Calculated properties

- rambergite (manganese monosulfide): HSE06 (remark: not the ground state) magnetic moment 2.50 μB per atom
- hexagonal MnHf3Sc3TeSe in P-6, no. 174, AFM, alternating (10-10) planes: BEEF-vdW magnetic moment 0.00 μB per atom
- bcc elemental iron, under uniaxial strain of -0.8% in the [111] direction: WC magnetic moment 2.06 μB per atom; vs experimental value: unstrained Fe (Im-3m): saturation moment per atom 2.216 μB (near 0 K)
- orthorhombic CuNpCsS3 in Cmcm, no. 63, under uniaxial strain of +1% in the [010] direction: HSE06 magnetic moment 0.50 μB per atom
- cubic SnCo2Mn in Fm-3m, no. 225: r2SCAN+SOC magnetic moment 1.31 μB per atom; vs experimental value: saturation moment per atom 1.27 μB
- tetragonal MnLaNP in P4/nmm, no. 129, (001) in-plane biaxial strain of +3%: N12-SX magnetic moment 0.41 μB per atom
- monoclinic Fe2S3N in Cc, no. 9: r2SCAN+rVV10 magnetic moment 0.16 μB per atom
- cubic InCuCo4 in F-43m, no. 216, moments aligned in the same direction: LDA+SOC magnetic moment 0.97 μB per atom